DFT results

According to r2SCAN+rVV10, tetragonal (P42/nmc) HfO2 with N on 3.12% of the anion sites and compensating vacancies on 1.56% of the O sites (clamped to the polar phase's (001) plane at 0% biaxial strain, in its own lowest orientation, Hf32O61N2 cell) (remark: the tetragonal cell is distorted, and is tetragonal only on average) has a mean Bader charge on Hf atoms of 2.72 e, a mean Bader charge on O atoms of -1.37 e and a mean Bader charge on N atoms of -1.79 e.
According to r2SCAN+rVV10, the polar Pca2₁ phase of Hf$_{0.5}$Zr$_{0.5}$O$_2$ doped with N on 3.12% of anion sites and compensated by vacancies on 1.56% of O sites ((111) film at +2% biaxial strain, one quasi-random Hf16Zr16O61N2 cell) has a mean Bader charge on Hf atoms of 2.72 e, a mean Bader charge on Zr atoms of 2.67 e, a mean Bader charge on O atoms of -1.36 e and a mean Bader charge on N atoms of -1.71 e.